Simulation summary

Formula  Case  Theory  Remark  Result
β-Si3N4(0001) with 6.0 NH2 and 6.0 NH per nm²  Sn atom (in a molecule with no bond to the surface; bonded to 4 N) of intact adsorbed Sn(NMe2)4, coverage 0.67 per nm²  PBEsol ΔSCF on r2SCAN+rVV10 geometries  not checked against measurements  core-level Sn 3d5/2 binding-energy shift relative to Sn bonded to 4 N in gaseous Sn(NMe2)4 -0.42 eV
bare monoclinic ZrO2(-111)  Sn atom (bonded to 4 N, and to 2 O of the surface) of intact adsorbed Sn(NMe2)4, coverage 0.75 per nm²  HSE06 ΔSCF on r2SCAN+rVV10 geometries  not checked against measurements  core-level Sn 3d5/2 binding-energy shift relative to Sn bonded to 4 N in gaseous Sn(NMe2)4 -0.56 eV
dimer-reconstructed Si0.5Ge0.5(100) bearing OH on Si and H on Ge in all dimers, in an alternating left-right pattern along the row  Sn atom (in C8H26N4Sn; bonded to 4 N, and to Ge of the surface) of reacted Sn(NMe2)4 (turned into C8H26N4Sn (with H2 from the slab, on Ge)), areal coverage of 0.82 per square nanometer  r2SCAN ΔSCF on r2SCAN+rVV10 geometries  not checked against measurements; one random arrangement of the alloy; other products may be lower  core-level Sn 3d5/2 binding-energy shift relative to Sn bonded to 4 N in gaseous Sn(NMe2)4 -0.78 eV; initial-state part of the Sn 3d5/2 shift (relative to Sn bonded to 4 N in gaseous Sn(NMe2)4) 1.00 eV; final-state (screening) part of the Sn 3d5/2 shift (relative to Sn bonded to 4 N in gaseous Sn(NMe2)4) -1.78 eV
hydroxyl-covered wurtzite-type ZnO(0001) bearing 5.6 bridge-bonded OH groups per square nanometer  Sn atom (in C3H9Sn; bonded to 3 C, and to O of the surface) of the adsorbed product of the step O-H* + SnMe4 → O-SnMe3* + CH4, areal coverage of 0.92 per square nanometer  r2SCAN ΔSCF on r2SCAN+rVV10 geometries  not checked against measurements; the slab has an unscreened polarization field; the product may have lower forms  core-level Sn 3d5/2 binding-energy shift (relative to Sn bonded to 4 C in gaseous SnMe4) -1.37 eV; initial-state part of the Sn 3d5/2 shift (relative to Sn bonded to 4 C in gaseous SnMe4) -0.26 eV; final-state (screening) part of the Sn 3d5/2 shift (relative to Sn bonded to 4 C in gaseous SnMe4) -1.11 eV